First-principles data

Compound, System, Method, Remark, Work function of the unfunctionalized surface [eV]
bare β-Mo2N(001), "ordered monolayer of the phosphonic acid C4H11O3P (R-PO(OH)2 → RPO3H* + ½ H2, R = butyl), 3.69 molecules per nm², 2 per cell", optB88-vdW on rev-vdW-DF2 geometries, not checked against measurements; r2SCAN+rVV10's magnetism here may be an artefact; noisy by about 0.05 eV, 4.15
bare Co(0001) substrate, "ordered monolayer of the phosphonic acid C7H9O3P (R-PO(OH)2 → RPO3H* + ½ H2, R = benzyl), 3.17 × 10¹⁴ molecules/cm², 1 per cell", optB88-vdW on rev-vdW-DF2 geometries, not checked against measurements; noisy by about 0.05 eV, 5.23
"bare tetragonal W2N(001), of the β-Mo2N type", "ordered monolayer of the amine C18H39N (R-NH2 → RNH2*, R = octadecyl), 3.64 molecules per nm², 2 per cell", r²SCAN+rVV10 on rev-vdW-DF2 geometries, not checked against measurements, 3.92
bare Ta(110), "ordered monolayer of the carboxylic acid C12H22O2 (R-COOH → RCOO* + ½ H2, R = undec-10-enyl), 4.35 molecules per nm², 1 per cell", r²SCAN+rVV10 on rev-vdW-DF2 geometries, not checked against measurements, 5.01
bare Al(111) substrate, "ordered monolayer of the alkyne C10H18 (R-C≡CH → RCC* + ½ H2, R = octyl), 4.15 × 10¹⁴ molecules/cm², 2 per cell", rev-vdW-DF2, not checked against measurements, 4.23
bare NiAl(110), "ordered monolayer of C6H6O (R-OH → RO* + ½ H2, R = phenyl), 3.46 molecules per nm², 2 per cell", optB88-vdW on rev-vdW-DF2 geometries, not checked against measurements; noisy by about 0.05 eV, 4.88
bare Ir(111) substrate, "ordered monolayer of the carboxylic acid C11H5F17O2 (R-COOH → RCOO* + ½ H2, R = 1H,1H,2H,2H-perfluorodecyl), 3.14 × 10¹⁴ molecules/cm², 2 per cell", rev-vdW-DF2, not checked against measurements, 5.79
bare Re(0001) substrate, "ordered monolayer of the thiol C6H6S (R-SH → RS* + ½ H2, R = phenyl), 4.36 × 10¹⁴ molecules/cm², 2 per cell", optB88-vdW on rev-vdW-DF2 geometries, not checked against measurements; noisy by about 0.05 eV, 5.26
bare Ag(111) substrate, "ordered monolayer of the thiol C11H22S (R-SH → RS* + ½ H2, R = undec-10-enyl), 5.56 × 10¹⁴ molecules/cm², 2 per cell", optB88-vdW on rev-vdW-DF2 geometries, not checked against measurements; noisy by about 0.05 eV, 4.79
pristine RuO2(110), "ordered monolayer of the carboxylic acid C13H26O2 (R-COOH → RCOO* + H*, R = dodecyl, H* on a surface anion), 5.1 × 10¹⁴ molecules/cm², 2 per cell", r²SCAN+rVV10 on rev-vdW-DF2 geometries, not checked against measurements; r2SCAN+rVV10's magnetism here may be an artefact, 5.60
bare W(110) substrate, "ordered monolayer of the carboxylic acid C12H25NO2 (R-COOH → RCOO* + ½ H2, R = 11-aminoundecyl), 4.72 × 10¹⁴ molecules/cm², 1 per cell", BEEF-vdW on rev-vdW-DF2 geometries, not checked against measurements, 5.07
bare Pt(111) substrate, "ordered monolayer of the amine C6H7N (R-NH2 → RNH2*, R = phenyl), 3.75 × 10¹⁴ molecules/cm², 1 per cell", optB88-vdW on rev-vdW-DF2 geometries, not checked against measurements; noisy by about 0.05 eV, 6.00
"bare θ-TaN(0001), ending in Ta", "ordered monolayer of the amine C10H6F17N (R-NH2 → RNH2*, R = 1H,1H,2H,2H-perfluorodecyl), 3.84 molecules per nm², 2 per cell", BEEF-vdW on rev-vdW-DF2 geometries, not checked against measurements, 5.25
pristine ZrN(100), "ordered monolayer of the amine C8H19N (R-NH2 → RNH2*, R = octyl), 3.82 × 10¹⁴ molecules/cm², 2 per cell", optB88-vdW on rev-vdW-DF2 geometries, not checked against measurements; noisy by about 0.05 eV, 2.70
bare Cu(110), "ordered monolayer of the thiol C4H10S (R-SH → RS* + ½ H2, R = butyl), 3.72 molecules per nm², 1 per cell", optB88-vdW on rev-vdW-DF2 geometries, not checked against measurements; noisy by about 0.05 eV, 4.75
pristine RuAl(110), "ordered monolayer of the phosphonic acid C6H6F9O3P (R-PO(OH)2 → RPO3H* + ½ H2, R = 1H,1H,2H,2H-perfluorohexyl), 2.66 × 10¹⁴ molecules/cm², 1 per cell", optB88-vdW on rev-vdW-DF2 geometries, not checked against measurements; r2SCAN+rVV10's magnetism here may be an artefact; noisy by about 0.05 eV, 4.91